Relaxed structures from a DFT study of one N2 molecule on free-standing monolayer h-BN with a four-atom hole (one N and its three neighbours) whose 6 rim atoms each carry one H

They can include metastable forms, forms that only their symmetry keeps from distorting, and reference structures, such as a clean host or a free molecule. Many lattices were held, and may come from another functional. Learned potentials proposed many of the starting structures, and made any amorphous part.

A sheet (33 B, 6 H and 37 N atoms), relaxed in r2SCAN+rVV10:
76
Lattice="14.9898 0 0 -7.4949 12.9816 0 0 0 14" pbc="T T F"
H 1.271 1.403 5.018
N 1.261 2.328 5.419
H 13.708 1.28 5.463
N -1.256 2.26 5.703
B -0.001 2.955 5.693
B 2.516 2.917 5.816
N 3.746 2.159 5.989
N 0.008 4.351 6.048
B 3.761 0.716 6.148
B 5.001 2.876 6.145
B 12.502 2.882 6.117
N 2.513 4.339 6.074
B 1.261 5.058 6.131
B 6.26 0.711 6.219
N 6.255 2.155 6.223
N 5.008 4.319 6.239
B -1.242 5.049 6.216
B 3.759 5.045 6.242
H 7.948 11.264 6.204
N -2.482 12.972 6.191
B 7.507 2.873 6.319
N -2.488 4.321 6.254
N -1.24 6.484 6.34
N 1.259 6.488 6.296
B 0.009 7.204 6.343
N -1.234 10.807 6.336
B -4.96 11.51 6.348
B -2.48 11.528 6.298
B 0.012 11.528 6.343
N -4.934 12.934 6.305
N 0.014 12.971 6.292
B 8.758 0.708 6.367
N 11.28 2.138 6.37
N 8.761 2.151 6.362
B 10.019 2.864 6.375
N 7.506 4.315 6.381
N 10.008 4.31 6.392
B 6.255 5.037 6.384
B 8.756 5.035 6.439
B 11.256 5.035 6.387
N 3.756 6.479 6.391
B -2.488 7.198 6.418
B 2.507 7.201 6.392
N -2.486 8.638 6.421
N 0.008 8.644 6.388
B -3.734 9.356 6.442
B -1.24 9.365 6.382
B 1.255 9.363 6.434
N -6.18 10.774 6.379
N -3.716 10.793 6.363
N 1.255 10.805 6.428
H 1.7 0.45 6.463
N -3.736 6.475 6.465
N 6.253 6.476 6.529
N 8.751 6.478 6.532
B 5.001 7.195 6.531
B 10.005 7.196 6.531
N -4.985 8.637 6.546
N 2.501 8.638 6.485
B 2.498 11.524 6.542
N 2.506 12.968 6.496
B 11.249 0.706 6.622
B 7.5 7.204 6.609
B 3.741 9.352 6.637
B 8.75 9.357 6.57
N 4.99 8.628 6.689
N 7.495 8.65 6.747
N 3.727 10.792 6.708
B 6.226 9.34 6.922
B 4.938 11.5 7.036
N 4.913 12.935 7.021
H 13.243 0.462 7.274
N 6.117 10.726 7.298
H 6.929 11.188 7.676
N 0.362 1.431 8.657
N 1.019 2.25 8.982

A sheet (33 B, 6 H and 37 N atoms), relaxed in r2SCAN+rVV10:
76
Lattice="14.9898 0 0 -7.4949 12.9816 0 0 0 14" pbc="T T F"
H 13.718 1.391 4.966
H 1.282 1.274 5.392
N -1.26 2.319 5.36
N 1.257 2.254 5.633
B 0.001 2.948 5.627
B 12.475 2.91 5.756
N 11.245 2.152 5.93
B 2.489 2.875 6.045
N -0.007 4.345 5.98
N 12.478 4.332 6.01
B 11.23 0.709 6.093
B 9.99 2.87 6.082
B 1.242 5.043 6.147
B -1.26 5.052 6.064
H 7.042 11.259 6.148
N 2.483 12.965 6.132
B 8.73 0.705 6.156
N 8.736 2.149 6.158
N 2.489 4.315 6.183
N 9.983 4.313 6.173
B 11.232 5.038 6.175
N -1.258 6.481 6.226
B 2.481 11.522 6.238
N -0.013 12.964 6.227
B 6.233 0.701 6.3
N 3.711 2.131 6.298
N 6.23 2.144 6.293
B 4.972 2.858 6.304
B 7.483 2.867 6.252
N 4.983 4.304 6.321
N 7.485 4.309 6.313
B 3.735 5.029 6.317
B 8.735 5.031 6.316
N 1.241 6.477 6.272
N 11.234 6.473 6.322
B -2.506 7.195 6.322
B -0.008 7.198 6.274
N -0.007 8.638 6.321
B 1.24 9.358 6.317
N 1.235 10.8 6.273
N 3.717 10.787 6.306
N 6.18 10.768 6.323
B -0.011 11.522 6.278
B 4.961 11.504 6.295
N 4.935 12.928 6.256
H 13.29 0.443 6.42
B 6.235 5.029 6.369
N 3.737 6.469 6.397
B 2.489 7.192 6.351
N -2.5 8.632 6.415
N 2.486 8.632 6.357
B 3.734 9.35 6.381
B -1.254 9.357 6.365
N -1.254 10.799 6.36
N -2.505 12.961 6.427
N 6.24 6.472 6.464
N 8.737 6.47 6.46
B 4.986 7.189 6.465
B 7.491 7.197 6.542
B 9.99 7.189 6.462
N 4.985 8.63 6.484
B 6.24 9.351 6.509
B -2.497 11.518 6.473
B 3.742 0.7 6.55
N 10.001 8.622 6.62
B -3.74 9.346 6.567
N -3.726 10.786 6.638
N 7.496 8.643 6.683
B 8.765 9.333 6.856
N -4.913 12.929 6.949
B -4.937 11.494 6.966
H 1.745 0.455 7.195
N -6.115 10.72 7.233
H 8.064 11.182 7.613
N -0.369 1.411 8.542
N -0.834 2.276 9.034

A sheet (33 B, 6 H and 37 N atoms), relaxed in r2SCAN+rVV10:
76
Lattice="14.9898 0 0 -7.4949 12.9816 0 0 0 14" pbc="T T F"
N -6.077 11.255 4.938
N -6.567 12.036 5.537
H 13.71 1.394 6.417
H 1.258 1.29 6.833
N -1.275 2.332 6.787
B -0.015 2.968 7.048
N 1.239 2.271 7.07
B 12.459 2.933 7.159
N 11.227 2.18 7.337
N -0.023 4.373 7.365
N 12.461 4.361 7.384
B -1.277 5.08 7.434
N 9.96 0.013 7.538
B 11.212 0.74 7.517
B 2.471 2.9 7.463
B 9.972 2.899 7.472
N 9.965 4.343 7.549
B 1.226 5.071 7.529
B 11.214 5.068 7.543
N 7.465 0.013 7.617
B 8.713 0.735 7.552
N 8.719 2.179 7.551
B 7.466 2.897 7.643
N 2.472 4.343 7.579
N -1.276 6.512 7.583
N 1.224 6.507 7.64
B -0.025 7.228 7.635
H 7.021 11.302 7.624
B 2.463 11.552 7.639
B 6.217 0.731 7.697
N 3.695 2.159 7.717
N 6.213 2.174 7.692
B 4.955 2.888 7.708
N 4.966 4.334 7.716
N 7.468 4.339 7.698
B 3.717 5.058 7.707
B 8.718 5.061 7.693
N 11.217 6.504 7.679
B -2.523 7.225 7.678
B 2.472 7.222 7.727
N -0.024 8.667 7.681
N 2.47 8.662 7.736
B -1.271 9.387 7.729
B 1.223 9.388 7.691
N -1.271 10.828 7.736
N 1.217 10.83 7.656
N 3.699 10.818 7.719
B 4.941 11.537 7.74
B -0.028 11.552 7.661
N 4.913 12.962 7.714
N 4.975 0.009 7.829
B 6.218 5.059 7.758
N 3.72 6.499 7.78
N 8.72 6.5 7.836
B 9.973 7.219 7.831
N -2.517 8.662 7.775
B 3.717 9.38 7.779
N 6.161 10.803 7.784
H 13.264 0.481 7.891
N 6.223 6.503 7.854
B 4.969 7.22 7.856
B 7.474 7.227 7.931
N 4.969 8.66 7.886
B -3.756 9.375 7.942
B 6.223 9.382 7.933
B -2.512 11.547 7.862
B 3.729 0.729 7.97
N 9.985 8.651 7.998
N -3.742 10.814 8.027
N 7.481 8.673 8.089
B 8.753 9.359 8.261
B -4.945 11.518 8.388
N -4.919 12.953 8.385
H 1.741 0.482 8.631
N -6.119 10.739 8.66
H 8.065 11.192 9.062
